{"compound": "Fe5NiGa2", "space_group": "I4/mmm", "system": "biaxial ε_∥ = -3%, (100) plane", "method": "PBEsol+SOC", "total magnetic moment per atom [Bohr magnetons per atom]": 1.5}
{"compound": "BaAg2S2", "space_group": "I4/mmm", "method": "PBEsol", "lowest ω_opt(Γ) (< 0 if imaginary) [cm^-1]": 46.86}
{"compound": "MnSnF6", "space_group": "Fm-3m", "method": "DD-r²SCANH", "remark": "not the ground state", "calculated electronic band gap [eV]": 7.3}
{"compound": "KBiO2", "space_group": "C2/c", "method": "MACE-MPA-0 (machine-learned potential)", "enthalpy of formation [eV/atom]": -1.5}
{"compound": "Fr2LuInI6", "space_group": "Fm-3m", "method": "r2SCAN", "average volume per atom [A^3/atom]": 50}
{"compound": "ScSbO4", "space_group": "C2/m", "method": "r2SCAN", "remark": "without LO-TO splitting", "highest Γ-point phonon frequency [cm^-1]": 863}
{"compound": "half-Heusler YNiBi", "system": "external pressure of 8 GPa", "method": "LDA", "remark": "doubtful: the gap is so narrow that the bands may be inverted", "conduction-band effective mass [m_e]": 0.66}
{"compound": "Sn2Te", "space_group": "P6_3/mmc", "system": "at the lattice parameters of Pt2Te", "method": "r2SCAN", "ρ_0 × λ (∥ c) [10⁻¹⁶ Ω m²]": 6.240}
{"compound": "TiCuAl3", "space_group": "P3m1", "method": "r2SCAN", "density of states within about 0.2 eV of the Fermi energy [states/eV per atom]": 0.561, "intraband plasma frequency ω_p (isotropic average) [eV]": 4.662, "ω_p (basal plane) [eV]": 3.685, "c-axis Drude plasma frequency [eV]": 6.168, "orientationally averaged ρλ figure of merit [10⁻¹⁶ Ω m²]": 11.46, "in-plane ρ_0 × λ (⊥ c) [10⁻¹⁶ Ω m²]": 17.07}
{"compound": "Ba2Mg2P2O", "space_group": "P6_3/mmc", "method": "N12-SX", "calculated electronic band gap [eV]": 1.9}
{"compound": "V3WGa2C2", "space_group": "P3m1", "method": "AM05+SOC", "remark": "doubtful: it includes the strain energy of another functional's geometry", "enthalpy of formation [eV/atom]": -0.4}
{"compound": "tetragonal hafnium oxide", "method": "DD-r²SCANH", "calculated electronic band gap [eV]": 7.1, "lab value": "HfO2 (phase not stated): band gap = 5.8 eV (approximate value)"}